DFT results

Compound & Case & Theory & Remark & Result \\
\hline
surface-bound PH on aluminum-terminated Ni2Al3(10-11) & - & r²SCAN+rVV10//rev-vdW-DF2 & the same calculation in rev-vdW-DF2 missed its lab check & formation energy relative to PH3(g) and H2(g) -1.56 eV \\
O vacancy near the amorphous SiO2/β-Ga2O3(-201) interface & 1.7 Å into the β-Ga2O3 from interface 2, at a site bonded to 3 Ga, Fermi level at the VBM of β-Ga2O3, against O2 molecules & HISS & one site in one model; includes a wider rearrangement of the stack; not checked against measurements & E_f (q = +1) 0.56 eV \\
interstitial H near the interface of orthorhombic HfO2(100) on amorphous Al2O3 & 0.2 Å into the amorphous Al2O3 from interface 1, bonded to 1 O at charge +1, bonded to 2 Al at charge -1, Fermi level at the VBM of orthorhombic HfO2, against H2 molecules & hybrid DFT (HSE06) & one site in one model; not checked against measurements & E_f (q = +1) -3.11 eV \\
CH2 on chd-precovered Ru(0001) (1.9 chd/nm²) & 1.59 nm² cell, chd: 1,3-cyclohexadiene & RPBE//rev-vdW-DF2 & the same calculation in rev-vdW-DF2 missed its lab check on clean surfaces & formation energy relative to CH4(g) and H2(g) 1.15 eV \\
OH on the (211) surface of rhodium precovered with 7.5 carbon atoms per nm² & in-plane cell area 1.07 nm² & r²SCAN+rVV10//rev-vdW-DF2 & the same calculation in rev-vdW-DF2 missed its lab check on clean surfaces; the surface itself rearranges; the search may have missed a lower arrangement of the layer; may include a further rebuilding of the surface; the slab's lower magnetic state isn't used & formation energy relative to H2O(g) and H2(g) -0.31 eV; adsorption energy difference from the bare surface (positive if weaker) 0.39 eV \\
CHCHCH adsorbed on Ni/Si-terminated NiSi(010) (axes b < a < c) & - & RPBE//rev-vdW-DF2 & the same calculation in rev-vdW-DF2 missed its lab check & formation energy relative to CH4(g) and H2(g) 3.71 eV \\
CHCO adsorbed on Al/Ru-terminated RuAl(110) & - & rev-vdW-DF2 & this method missed its lab check & formation energy relative to CH4(g), H2O(g) and H2(g) 2.34 eV \\
O interstitial in amorphous InGaZnO4 (cooling rate 270 K/ps) & at a site where it rests at charge 0 as a peroxide ion, with O bonded to Zn at 2.00 Å, In at 2.09 Å, and O bonded to In at 2.12 Å, Zn at 2.27 Å, Zn at 2.32 Å, Fermi level at the conduction band minimum, against ½O2 & hybrid DFT (HSE06) & a learned potential made the glass; not checked against measurements, and a related check on crystals missed; one site in one model; includes a lasting rearrangement of the glass & E_f (q = -2) -1.77 eV \\